DFT results

1. Mn3FeP4 in Pm, +0.75% biaxial strain in the (010) plane: DFT-PBE longest distance from Fe to its first shell of neighbours 2.371 Å, strain normal to the (010) plane -0.851 %
2. orthorhombic Co2Fe5 in #69: DFT-PBE longest distance from Fe to its first shell of neighbours 2.474 Å
3. orthorhombic iron monoboride in #62, +1% axial strain in the [001] direction: DFT-PBEsol longest distance from Fe to its first shell of neighbours 2.143 Å, mean transverse strain -0.308 %
4. MnFeCoNi5 in Pmm2, +1.2% biaxial strain in the (001) plane: DFT-PBEsol longest distance from Fe to its first shell of neighbours 2.507 Å, strain normal to the (001) plane -1.418 %
5. orthorhombic FeCo in #65: DFT-PBEsol longest distance from Fe to its first shell of neighbours 2.425 Å
6. orthorhombic NiCo2Fe in #65: DFT-PBE longest distance from Fe to its first shell of neighbours 2.508 Å
7. orthorhombic NiFeB in #69, +1.5% axial strain in the [001] direction: DFT-PBEsol longest distance from Fe to its first shell of neighbours 2.682 Å, mean transverse strain -0.510 %
8. monoclinic Ni2FeTi2Zr in #11, +1% (001) biaxial strain: DFT-PBEsol longest distance from Fe to its first shell of neighbours 3.025 Å, strain normal to the (001) plane -1.083 %
9. monoclinic NiFe5 in #12, -1.2% axial strain in the [010] direction: DFT-PBEsol longest distance from Fe to its first shell of neighbours 2.445 Å, mean transverse strain 0.528 %
10. orthorhombic PtCo2Fe in #25, +0.8% axial strain in the [010] direction: DFT-PBEsol longest distance from Fe to its first shell of neighbours 2.638 Å, mean transverse strain -0.204 %
11. MnFe2Co2Ni7 in Pmmm, -1% biaxial strain in the (001) plane: DFT-PBE longest distance from Fe to its first shell of neighbours 2.531 Å, strain normal to the (001) plane 1.193 %
12. orthorhombic CoFeMn2 in #47, +1.5% (001) biaxial strain: DFT (LDA) longest distance from Fe to its first shell of neighbours 2.782 Å, strain normal to the (001) plane -1.135 %